- α-Al2O3 in R-3c: HSE06 computed least direct gap 8.16 eV, density 4.00 g/cm³, energy above competing phases -342 meV/atom [experiment: band gap = 8.7 eV (α, single crystal), density = 4 g/cm³ (hexagonal)]
- NdAl3(BO3)4 in R32: HSE06 (remark: 4f levels left out) computed least direct gap 7.25 eV, computed band gap with spin-orbit coupling 7.14 eV
- SrSn2O3 in P21/c: r²SCAN computed least direct gap 2.58 eV
- Ac2O3 in P-3m1: HSE06 computed least direct gap 5.21 eV, computed band gap with spin-orbit coupling 4.80 eV
- RuP3 in P-1: HSE06 computed least direct gap 2.14 eV, density 5.36 g/cm³, energy above competing phases -13 meV/atom
- CsMgP in P4/nmm: HSE06 computed least direct gap 2.02 eV
- CaAg2GeS4 in P-42m: HSE06 computed least direct gap 2.04 eV
- AgCdGaTe3 in I-42d: HSE06 computed least direct gap 1.21 eV